Simulation summary

When LaZrN2 in R-3m is calculated with PBEsol, the volume is 14.3 Å³/atom.
When Ca₂La₂Pd₂CuAg in Cm, #8 (under 1.5 GPa pressure) is calculated with PBEsol, the volume is 23.7 Å³/atom.
We ran r²SCAN on Cd2STe in R3m and found that its volume is 30.2 Å³/atom.
We ran PBEsol on SnHg₂STe₂ in P3̄m1, #164 and found that its volume is 25.7 Å³/atom.